formula & symmetry & system & functional & result \\
\hline
NaCl-type MgTe & - & - & r2SCAN+rVV10 & incompressibility 52 GPa \\
Zr6VRu5 & Immm & 99Ru Mössbauer spectrum & r²SCAN & ⟨δ⟩ relative to Ru metal -0.03 mm/s \\
BrCoO$_2$Sb & P2$_1$/m, #11 & - & r2SCAN+U+rVV10 & electron effective mass m* 7.30 m_0 \\
C$_{24}$H$_{24}$N$_6$O$_8$S$_2$Zn & P$\bar{1}$, #2 & - & HSE & calculated band-gap energy 2.73 eV \\
PtTa$_8$ & Fmmm, #69 & - & r²SCAN & nearest-neighbour Ta–Ta distance 2.80 Å; nearest-neighbour Ta–Pt distance 2.81 Å \\
Ca$_2$CuFeO$_3$Se & P4/nmm, #129 & - & r2SCAN shifted to the HSE06 gap & static index of refraction (electronic only) 2.34; ε$_{inf}$ 5.46; real part of the complex refractive index at 589 nm 2.49; long-wavelength birefringence 0.040; Δn at 589 nm 0.058; photon energy hν at the 1 per micron onset of direct absorption 2.37 eV \\
AuInS$_2$ & P2/c, #13 & - & r2SCAN shifted to the HSE06 gap & static index of refraction (electronic only) 2.74; ε$_{inf}$ 7.50; real part of the complex refractive index at 589 nm 3.05; long-wavelength birefringence 0.304; Δn at 589 nm 0.370; photon energy hν at the 1 per micron onset of direct absorption 2.04 eV \\
Al$_2$MgZr$_2$ & P4/mbm, #127 & - & r²SCAN & resistivity–mean free path product along the worst axis 49.8 ×10⁻¹⁶ Ω m² \\
BiCu$_3$ & P$\bar{3}$m1, #164 & - & r2SCAN+rVV10 & heat of formation 0.11 eV atom⁻¹ \\
CaIn$_2$Sc & P4/mmm, #123 & - & r²SCAN & G-modulus 37.2 GPa; Young's modulus of elasticity 90.6 GPa; Poisson's ratio σ 0.22; D$_{calc}$ 5.28 g/cm³; bulk modulus (K) 53.0 GPa; universal anisotropy index A^U 0.46 \\
AgBPd$_2$ & R3m, #160 & - & r²SCAN & unscreened Drude plasma energy 5.71 eV; minimum unscreened ħω_p over polarizations 5.13 eV; lowest plasmon excitation energy 10.98 eV; plasmonic figure of merit −ε′/ε″ at 633 nm 0.06; solar-weighted absorptance of an optically thick sample 40 %; VLT (10 nm film) 27 % \\
Mg2HfRh4Sn & P4/mmm & 119Sn Mössbauer spectrum & r²SCAN & tin isomer shift referenced to SnO$_2$ or CaSnO$_3$ 1.23 mm/s; nuclear quadrupole splitting of Sn 0.01 mm/s; V$_{zz}$ at the Sn nucleus -0.137 ×10²¹ V/m²; quadrupole asymmetry parameter for tin 0.00 \\